First-principles data

When MgBeTi2V2O8 (space group P21) is calculated with r2SCAN+U, the ρ is 4.10 g/cc and the E_hull (compound itself excluded from the hull) is 49 meV/atom.
We ran r²SCAN on KHg2F6 (space group R32) and found that its ρ is 5.58 g/cc, its E_hull (compound itself excluded from the hull) is 60 meV/atom, its cohesive energy is 2.55 eV/atom and its DOS at the Fermi level is 0.27 per eV per atom.
We ran r²SCAN on Mn3FeGe4 (space group R3) and found that its ρ is 7.80 g/cc, its E_hull (compound itself excluded from the hull) is 118 meV/atom, its cohesive energy is 3.76 eV/atom and its DOS at the Fermi level is 0.48 per eV per atom.
We ran r2SCAN+rVV10 on Zr3Pb (space group Pm-3m) and found that its ρ is 8.84 g/cc, its E_hull (compound itself excluded from the hull) is 29 meV/atom, its cohesive energy is 5.50 eV/atom and its DOS at the Fermi level is 1.04 per eV per atom.
When Rb2WOF6 (space group Cm) is calculated with r2SCAN+U+rVV10, the ρ is 4.00 g/cc and the E_hull (compound itself excluded from the hull) is 7 meV/atom.
When Sr3LaBi3 (space group Cc) is calculated with r2SCAN+rVV10, the ρ is 6.73 g/cc, the E_hull (compound itself excluded from the hull) is -32 meV/atom and the cohesive energy is 3.72 eV/atom.
When VW2Se2S2 (space group P-1) is calculated with r2SCAN+rVV10, the ρ is 8.72 g/cc, the E_hull (compound itself excluded from the hull) is 168 meV/atom and the cohesive energy is 5.43 eV/atom.
We ran r2SCAN+U on CuMgPt2O6 (space group Cmmm) and found that its ρ is 8.79 g/cc and its E_hull (compound itself excluded from the hull) is -22 meV/atom.
We ran r²SCAN on MgNb2N3 (space group P-31m) and found that its ρ is 6.71 g/cc, its E_hull (compound itself excluded from the hull) is 66 meV/atom, its cohesive energy is 6.14 eV/atom and its DOS at the Fermi level is 0.17 per eV per atom.
We ran PBEsol on CaTiTa2V2Co2Ru3Sb6 (space group P3m1) and found that its ρ is 8.69 g/cc and its E_hull (compound itself excluded from the hull) is 48 meV/atom.
We ran r2SCAN+U on Na2Ni5O10 (space group C2/m) and found that its ρ is 4.32 g/cc and its E_hull (compound itself excluded from the hull) is 12 meV/atom.
When HoCoSi (space group Pnma) is calculated with r²SCAN, the ρ is 8.53 g/cc, the E_hull (compound itself excluded from the hull) is 33 meV/atom and the DOS at the Fermi level is 0.66 per eV per atom.
We ran r²SCAN on CsAg3S2 (space group P-3m1) and found that its ρ is 4.59 g/cc, its E_hull (compound itself excluded from the hull) is -24 meV/atom and its cohesive energy is 3.07 eV/atom.
When CoHf2NbS6 (space group R-3) is calculated with r²SCAN, the ρ is 6.15 g/cc, the E_hull (compound itself excluded from the hull) is 92 meV/atom, the cohesive energy is 5.55 eV/atom and the DOS at the Fermi level is 0.28 per eV per atom.
We ran r2SCAN+rVV10 on Ca2Bi2Te5 (space group P-3m1) and found that its ρ is 6.19 g/cc, its E_hull (compound itself excluded from the hull) is 18 meV/atom and its cohesive energy is 3.44 eV/atom.
When CdSn2TeO8 (space group C2/c) is calculated with r²SCAN, the ρ is 6.91 g/cc, the E_hull (compound itself excluded from the hull) is 52 meV/atom and the cohesive energy is 4.22 eV/atom.
When K2Se2 (space group P-62m) is calculated with r2SCAN+rVV10, the ρ is 2.90 g/cc, the E_hull (compound itself excluded from the hull) is -19 meV/atom and the cohesive energy is 2.92 eV/atom.
When YTa2O5N (space group P2_1) is calculated with r²SCAN, the ρ is 8.20 g/cc, the E_hull (compound itself excluded from the hull) is 52 meV/atom and the cohesive energy is 7.39 eV/atom.
We ran r²SCAN on AgMgF5 (space group P-1) and found that its ρ is 4.04 g/cc, its E_hull (compound itself excluded from the hull) is 21 meV/atom and its cohesive energy is 3.57 eV/atom.
We ran r2SCAN+rVV10 on Si3Se2S4 (space group Fdd2) and found that its ρ is 2.77 g/cc, its E_hull (compound itself excluded from the hull) is 21 meV/atom and its cohesive energy is 4.22 eV/atom.
We ran r²SCAN on Sc4Zr5 (space group R-3m) and found that its ρ is 4.91 g/cc, its E_hull (compound itself excluded from the hull) is 36 meV/atom, its cohesive energy is 4.93 eV/atom and its DOS at the Fermi level is 0.95 per eV per atom.
When Sc3Hf2Ti2Ge2N10 (space group P-3m1) is calculated with r2SCAN+rVV10, the ρ is 6.87 g/cc, the cohesive energy is 6.47 eV/atom and the DOS at the Fermi level is 0.20 per eV per atom.
When ScOs2Sb (space group Fm-3m) is calculated with r²SCAN, the ρ is 14.01 g/cc, the cohesive energy is 5.91 eV/atom and the DOS at the Fermi level is 0.011 per eV per atom.
When Th3Sb4 (space group I-43d) is calculated with r²SCAN, the ρ is 9.27 g/cc, the E_hull (compound itself excluded from the hull) is -88 meV/atom and the cohesive energy is 5.11 eV/atom.
We ran r²SCAN on WTe3O12 (space group R-3) and found that its ρ is 6.67 g/cc, its E_hull (compound itself excluded from the hull) is 11 meV/atom and its cohesive energy is 4.32 eV/atom.
We ran r²SCAN on Cs2Ga2O(AsO4)2 (space group P-1) and found that its ρ is 4.26 g/cc, its E_hull (compound itself excluded from the hull) is -2 meV/atom and its cohesive energy is 4.39 eV/atom.
When Ca5Ti4O13 (space group Cmc2_1) is calculated with r²SCAN, the ρ is 3.92 g/cc, the E_hull (compound itself excluded from the hull) is 6 meV/atom and the cohesive energy is 6.42 eV/atom.
When Cs2SmReN4 (space group Pmn2_1) is calculated with r²SCAN, the ρ is 6.22 g/cc and the E_hull (compound itself excluded from the hull) is -5 meV/atom.
When PmCu2BS4 (space group I-42m) is calculated with r²SCAN, the ρ is 5.05 g/cc and the E_hull (compound itself excluded from the hull) is 24 meV/atom.
We ran r²SCAN on LiTi3N4 (space group Pm-3m) and found that its ρ is 4.72 g/cc, its E_hull (compound itself excluded from the hull) is 64 meV/atom, its cohesive energy is 6.02 eV/atom and its DOS at the Fermi level is 0.15 per eV per atom.
We ran revTPSS on TaW (space group Pm-3m) and found that its ρ is 18.37 g/cc and its DOS at the Fermi level is 0.76 per eV per atom.
We ran r2SCAN+rVV10 on Ag2ZnGeTe4 (space group Pc) and found that its ρ is 5.98 g/cc, its E_hull (compound itself excluded from the hull) is 3 meV/atom and its cohesive energy is 2.94 eV/atom.